First-principles data

With HSE06, we obtain for PtRhSi in F-43m, cubic an electronic DOS in a window of about ±0.2 eV centered on the Fermi energy of 0.263 states/eV per atom, an average Fermi velocity of 11.05 10⁵ m/s, an isotropic shear modulus μ (Hill approximation) of 85.76 GPa, an E_Hill of 229.7 GPa, a stiffness matrix element C11 of 456.2 GPa and a stiffness matrix element C12 of 128.9 GPa.
With optB86b-vdW, we obtain for Cu3Au-type Mn3Ge a net magnetic moment μ of 1.26 Bohr magnetons per atom. Experimentally, Mn3Ge (D0_22, I4/mmm) has a saturation moment per atom of 0.23 μB (298 K, composition Mn3.4Ge).
Calculations on Mg3Pt2Au in P4/mmm, tetragonal ((110) in-plane biaxial strain of -1.5%) with PET-OMAD-S (machine-learned potential) (remark: without LO-TO splitting) yield a highest Γ-point phonon frequency of 320 cm-1.
With rev-vdW-DF2, we obtain for HfS3 in P21/m a volume per atom of 20.4 Å³ per atom.
Calculations on NaLuAs2O7 in C2, monoclinic with r2SCAN yield a volume per atom of 14.0 Å³ per atom.
With r2SCAN, we obtain for KAg3ZrSe4 in P-43m, cubic (uniaxial strain ε = -0.8% along [110]) (remark: without LO-TO splitting) a highest Γ-point phonon frequency of 283 cm-1.
With r2SCAN+D4, we obtain for Ba2HgO2Br2 in C2/m, monoclinic a calculated lowest direct bandgap of 4.299 eV.
Calculations on Ba2HfS2Se2 in I4/mmm, tetragonal with PBEsol yield a volume per atom of 27.8 Å³ per atom.
With WC, we obtain for Zr2ZnGa3 in R-3m (remark: doubtful: it includes the strain energy of another functional's geometry) a formation energy per atom of -0.57 eV/atom.
With PBEsol, we obtain for Ba3Sc2ZrO9 in P-3m1 (+4.5% biaxial strain in the (11-20) plane) a volume per atom of 15.2 Å³ per atom.
Calculations on rock-salt baria in Fm-3m, cubic with r2SCAN-L yield a calculated band gap of 2.16 eV. Experimentally, BaO (Fm-3m) has a band gap of 3.98 eV (NaCl structure, 2 K, direct, at X).
Calculations on C2BrNO in P-1, triclinic with LDA (remark: doubtful: it includes the strain energy of another functional's geometry) yield a formation energy per atom of -0.01 eV/atom.
Calculations on ordered Mo0.75W0.25O3 in Cm, monoclinic ((001) in-plane biaxial strain of +2.4%) with LDA+U yield a calculated lowest direct bandgap of 1.780 eV.
Calculations on KBeSb in P63/mmc, hexagonal with PBEsol yield a formation energy per atom of -0.22 eV/atom.
Calculations on Ga3AlSbN3 in Pm, monoclinic with r2SCAN yield an average nearest-neighbor distance at the 4-coordinate N site of 2.011 Å.
With PBEsol, we obtain for Ag2AlAsS4 in P1, triclinic ((001) in-plane biaxial strain of +2.4%) (remark: without LO-TO splitting) a highest Γ-point phonon frequency of 461 cm-1.
Calculations on KHCl2 in R-3m, rhombohedral with r2SCAN (remark: without LO-TO splitting) yield a highest Γ-point phonon frequency of 811 cm-1.
With DD-r2SCANH, we obtain for zirconium orthogermanate in I41/amd, tetragonal ((001) in-plane biaxial strain of +1%) a calculated lowest direct bandgap of 7.388 eV.
With optB88-vdW, we obtain for NbIrPb in F-43m, cubic (remark: without LO-TO splitting) a highest Γ-point phonon frequency of 167 cm-1.
Calculations on Sr2Cu in Fm-3m, cubic (fixed Sr2Rh cell) with HSE06 yield a calculated band gap of 0.00 eV.
Calculations on BaCa3ZnAg in Imm2, orthorhombic with PET-OMAD-S (machine-learned potential) yield a volume per atom of 31.9 Å³ per atom.
With AM05, we obtain for TiW2 in P-3m1, trigonal a formation energy per atom of -0.07 eV/atom.
Calculations on HfIr2Ga in I4/mmm (-2.4% biaxial strain in the (001) plane) with HSE03+SOC yield a calculated band gap of 0.00 eV.
Calculations on RuO2 in P42/mnm (-2.25% biaxial strain in the (001) plane, other dimensions held) with r2SCAN yield a wavenumber of the lowest-lying optical phonon at the Brillouin zone centre (negative if imaginary) of 151.8 cm-1.
Calculations on TaAu in Cmme, orthorhombic (under an applied pressure of 10 GPa) with HSE06 (remark: without LO-TO splitting) yield a highest Γ-point phonon frequency of 204 cm-1.
With GAM, we obtain for Mo2C in R-3m (remark: without LO-TO splitting) a highest Γ-point phonon frequency of 629 cm-1.
Calculations on Cd3MgS3Te in P3m1, trigonal with PBEsol yield an isotropic shear modulus μ (Hill approximation) of 15.65 GPa, an E_Hill of 42.73 GPa, a stiffness matrix element C11 of 76.27 GPa, a stiffness matrix element C12 of 44.14 GPa, a stiffness matrix element C13 of 38.16 GPa and a stiffness matrix element C33 of 82.46 GPa.
With GW (G₀W₀@HSE06), we obtain for lithium nitrate in R-3c, rhombohedral a calculated band gap of 7.83 eV.
With PBEsol, we obtain for Zn4CuSi in P4/mmm a formation energy per atom of 0.09 eV/atom.
With rVV10, we obtain for ordered SnSe0.75S1.25 in Cm, monoclinic a wavenumber of the lowest-lying optical phonon at the Brillouin zone centre (negative if imaginary) of 59.20 cm-1.
Calculations on InGa2AlSb4 in R3m, rhombohedral with r2SCAN+D3(BJ)-ATM (remark: doubtful: it includes the strain energy of another functional's geometry) yield a formation energy per atom of -0.20 eV/atom.
With r2SCAN+D3(BJ), we obtain for LiSe8 in P-1, triclinic a formation energy per atom of -0.11 eV/atom.